Calculated properties

monoclinic MnSb4S7 in C2/m | r2SCAN+rVV10 | largest on-site spin moment (sphere-integrated): 4.26 μB
rhombohedral Na3PdGa3O8 in R-3m | r2SCAN with spin–orbit coupling | valence-band spin-splitting energy: 0.00 meV | coefficient α of the SOC-induced valence-band spin splitting: 0.00 eV Å | magnitude of the conduction-band spin splitting: 0.00 meV | conduction-band spin-splitting coefficient α: 0.00 eV Å